Within PBE, Y4As3F3 [P2/m] is found to have a volumetric mass density of 4.496 g cm⁻³, an average nearest-neighbor distance of 2.388 Å, a lattice parameter a of 5.984 Å, a cell parameter along the b axis of 4.356 Å, a c-axis lattice parameter of 9.100 Å and a β (conventional cell) of 97.12 °.

GeO₄Si [Cmmm] (under uniaxial strain of +1.2% in the [001] direction) was studied in HSE06@PBE, where its computed bandgap energy equals 4.91 eV.

FeNi₄Ru₃ [R3̄m] was studied in PBE, where its volume equals 12.3 A^3/atom.

Li₂NbO₆Ta [P4/m] was studied in PET-OMat-S (machine-learned potential), where its elastic stiffness c44 equals 63.35 GPa.

Within PBE, Bi2FeAlO6 [R-3] (-2% biaxial strain in the (0001) plane) is found to have a largest local magnetic moment (spin contribution) of 3.978 μ_B, a total energy per atom referenced to zero strain of 10.53 meV atom⁻¹ and a mean in-plane normal stress in the tension-positive convention of -6.936 GPa.

Within PET-MAD-S 1.6 (machine-learned potential), NbO₅V [Cm] (-1.2% equibiaxial strain in (001)) is found to have a total energy per atom referenced to zero strain of 3.398 meV atom⁻¹ and a mean in-plane normal stress in the tension-positive convention of -3.427 GPa.

Pb₈PdZn [C222] (+2.4% biaxial strain parallel to (010), zero out-of-plane strain) was studied in PBEsol, where its computed bandgap energy equals 0.00 eV.

Within PBE, AuAg3In2 [P-6m2] is found to have a D(E) averaged from about 0.2 eV below to about 0.2 eV above EF of 0.227 states/eV per atom.

Within PBEsol, rock-salt CGe (+3% biaxial strain parallel to (001), zero out-of-plane strain) is found to have a lowest zone-center optical phonon frequency (negative if imaginary) of -144.4 cm^-1.

NiRu [R3̄m] (+2.4% equibiaxial strain in (0001)) was studied in PBEsol, where its D(E) averaged from about 0.2 eV below to about 0.2 eV above EF equals 1.482 states/eV per atom, its Fermi-surface average of vF equals 3.068 10⁵ m/s, its total energy per atom referenced to zero strain equals 23.70 meV atom⁻¹ and its mean in-plane normal stress in the tension-positive convention equals 12.72 GPa.

CuF₄MgRb [P4/mmm] was studied in PBEsol, where its volume equals 16.1 A^3/atom.

Within PBE, Hf₂Se₁₀Zr₃ [C2/m] (under uniaxial strain of +0.75% in the [010] direction) is found to have a volume of 22.3 A^3/atom.

GeSb₂Se₂Te₂ [I4̄m2] was studied in PET-OMAD-S (machine-learned potential), where its volume equals 28.5 A^3/atom.

Within HSE06@PBE, Cd₂Se₃TeZn₂ [Cm] (-1.5% equibiaxial strain in (001)) is found to have a computed lowest direct band-gap energy E_dir of 1.053 eV.

Within PBE, KLaO₆Ti₂ [Amm2] (remark: without LO-TO splitting) is found to have a highest Γ-point phonon frequency of 710 cm^-1.

BC₂N [P222₁] (P = 2 GPa) was studied in HSE06@PBE, where its computed lowest direct band-gap energy E_dir equals 3.368 eV.

Within HSE06, Ge₃Si₂Sn₃ [P3m1] (P = 1.5 GPa) (remark: doubtful: the k-points may have missed a band edge, or a crossing of bands) is found to have a computed bandgap energy of 0.16 eV.

Within r2SCAN, an isolated sheet of GeP (biaxially strained in plane by -0.5%) is found to have an E_vac − E_VBM of 5.91 eV.

Within PBE+D3(BJ), 1T-PtSe2 [P-3m1] (-4.5% biaxial strain in the (0001) plane, other dimensions held) is found to have a D(E) averaged from about 0.2 eV below to about 0.2 eV above EF of 0.273 states/eV per atom, a total energy per atom referenced to zero strain of 69.86 meV atom⁻¹ and a mean in-plane normal stress in the tension-positive convention of -13.67 GPa.

Within PW91, AgAl₆Hf₄Zn [C2/m] (+3% shear, axes [010] and [100]) is found to have a D(E) averaged from about 0.4 eV below to about 0.4 eV above EF of 0.564 states/eV per atom.

In₃N₇Sc₄ [R3̄m] (R3̄m ordering, 43% unlike pairs) was studied in WC, where its formation enthalpy equals -1.31 eV per atom.

An isolated sheet of PtSSe (biaxially strained in plane by -3%) was studied in PBEsol, where its total energy per atom referenced to zero strain equals 22.77 meV atom⁻¹ and its average in-plane stress σ2D (+ tensile, − compressive) equals -3.308 N/m.

Al₂InN₄Sc [Cm] (using the InGaAl₂N₄ cell parameters) was studied in PBEsol, where its computed bandgap energy equals 2.21 eV.

Co2PtNiSi4 [Pm] was studied in PBE, where its formation enthalpy equals -0.58 eV per atom.